Computed values

Formula & Symmetry & System & Theory & Remark & Result \\
\hline
TaV2Ru & F-43m & (110) surface, 6.5 Å film & TM & - & workfunction 4.72 eV \\
InGaWO$_{6}$ & P$\bar{4}$2$_{1}$m, no. 113 & (100) surface plane, 9.4 Å film & mBEEF & doubtful: it includes the strain energy of another functional's geometry & surface energy σ 0.84 J m⁻² \\
SrZnOTe & P6$_{3}$mc, no. 186 & neutral vacant strontium site, 32-atom cell & PBEsol+U & doubtful & net spin magnetisation per cell 0.222 μB; maximum local spin moment 0.033 μB \\
Ga$_{3}$AlN$_{2}$As$_{2}$ & Cm, no. 8 & (010) surface plane, 7.1 Å film & HSE06 & - & theoretical min. direct gap 1.445 eV \\
CaYS$_{2}$ & R$\bar{3}$m, no. 166 & tantalum atom occupying a calcium lattice site, 1 in 7 & r2SCAN+rVV10 & doubtful: it includes the strain energy of another functional's geometry & substitution energy E$_{sub}$ 4.64 eV \\
Cd$_{3}$SnSe$_{4}$ & I$\bar{4}$2m, no. 121 & (100) surface plane, 12.5 Å film & r2SCAN+D3(BJ) & doubtful: it includes the strain energy of another functional's geometry & surface energy σ 0.63 J m⁻² \\
Ti$_{2}$CrIr & P4/mmm, no. 123 & neutral titanium-on-iridium antisite defect, 32-atom cell, from the pure elements & HSE06 & doubtful: it includes the strain energy of another functional's geometry & formation energy 3.09 eV \\
VCrMnSi & F$\bar{4}$3m, no. 216 & - & PBEsol & - & lattice parameter a 5.671 angstrom \\
Ga$_{6}$N$_{2}$P$_{3}$As & P3m1, no. 156 & selenium atom occupying an arsenic lattice site, 1 in 4 & r2SCAN & doubtful & substitution energy E$_{sub}$ 0.03 eV \\
MgAgCl$_{3}$ & P2$_{1}$/m, no. 11 & (110) surface plane, 13.1 Å film & PBEsol & - & theoretical min. direct gap 2.665 eV \\
Mg3BN3 & P4/mmm & Si substituting for B, 1 in 8 & TASK & doubtful & net spin magnetisation per cell 0.333 μB; maximum local spin moment 0.106 μB \\
CoPtGe$_{2}$ & P2$_{1}$/m, no. 11 & neutral cobalt-on-platinum antisite defect, 32-atom cell & HSE06 & - & density of electronic states g(E) within roughly 0.4 eV on either side of the Fermi level 0.204 states/eV per atom \\
Ba$_{4}$MgAg$_{2}$ & P6$_{3}$/mmc, no. 194 & neutral vacant barium site (6-fold site), 42-atom cell, from the pure elements & PBEsol & - & formation energy 0.59 eV \\
Mg4Sn3 & Immm & - & PBEsol & - & volume 23.0 Å3/atom \\
Ba$_{2}$Pt$_{3}$AgSn$_{4}$ & P$\bar{4}$m2, no. 115 & neutral vacant platinum site (5-fold site), 30-atom cell & r2SCAN & - & mean outward NN displacement Δr around the defect 0.057 angstrom; maximum host-atom displacement Δr$_{max}$ 0.363 angstrom \\
NiRhF$_{6}$ & R$\bar{3}$, no. 148 & magnesium atom occupying a nickel lattice site, 1 in 4 & HSE06 & - & theoretical energy separation between the highest filled and lowest empty states 1.952 eV; net spin magnetisation per cell 10 μB; maximum local spin moment 1.798 μB \\